At the optB88-vdW on rev-vdW-DF2 geometries level, an ordered monolayer of the alcohol C8H18O (R-OH → RO* + ½ H2, R = octyl) on adsorbate-free Cu(111) surface (surface density 3.64 molecules per nm², 1 in each cell) (remark: this kind of calculation missed its lab check; such changes were mostly too negative; noisy by about 0.05 eV) shows a work function change upon coating of -1.44 eV.

At the BEEF-vdW on rev-vdW-DF2 geometries level, an ordered monolayer of the alcohol C12H26O (R-OH → RO* + H*, R = dodecyl, H* on a surface anion) on pristine (-111) facet of monoclinic-phase HfO2 (surface density 2.29 molecules per nm², 1 in each cell) (remark: this kind of calculation missed its lab check; such changes were mostly too negative) shows a change in work function after coating, taken as the vacuum-level step with band bending neglected of -0.57 eV.

At the r2SCAN+rVV10 on rev-vdW-DF2 geometries level, an ordered monolayer of the thiol C11H22S (R-SH → RS* + H*, R = undec-10-enyl, H* on a surface anion) on α-Al2O3 (surface orientation (0001), no adsorbates) (surface density 2.56 molecules per nm², 1 in each cell) (remark: this kind of calculation missed its lab check; such changes were mostly too negative) shows a change in work function after coating, taken as the vacuum-level step with band bending neglected of 0.81 eV.

According to r2SCAN+rVV10 on rev-vdW-DF2 geometries, an ordered monolayer of the phosphonic acid C2H7O3P (R-PO(OH)2 → RPO3H* + H*, R = ethyl, H* on a surface anion) on clean anatase TiO2(101) surface (surface density 5.17 molecules per nm², 2 in each cell) (remark: this kind of calculation missed its lab check; such changes were mostly too negative; protons moved, so the layer isn't quite the equation's product) has a change in work function after coating, taken as the vacuum-level step with band bending neglected of -1.57 eV.

At the rev-vdW-DF2 level, an ordered monolayer of the alkyne C12H5F17 (R-C≡CH → RCC* + ½ H2, R = 1H,1H,2H,2H-perfluorodecyl) on adsorbate-free Mo(110) surface (surface density 2.86 molecules per nm², 1 in each cell) (remark: this kind of calculation missed its lab check; such changes were mostly too negative) shows a work function change upon coating of 0.45 eV.

At the optB88-vdW on rev-vdW-DF2 geometries level, an ordered monolayer of the alcohol C18H38O (R-OH → RO* + ½ H2, R = octadecyl) on adsorbate-free W(110) surface (surface density 4.72 molecules per nm², 1 in each cell) (remark: this kind of calculation missed its lab check; such changes were mostly too negative; noisy by about 0.05 eV) shows a work function change upon coating of -2.36 eV.

At the optB88-vdW on rev-vdW-DF2 geometries level, an ordered monolayer of the phosphonic acid C11H25O3P (R-PO(OH)2 → RPO3H* + ½ H2, R = undecyl) on adsorbate-free Co(0001) surface (surface density 3.17 molecules per nm², 1 in each cell) (remark: this kind of calculation missed its lab check; such changes were mostly too negative; noisy by about 0.05 eV) shows a work function change upon coating of -0.97 eV.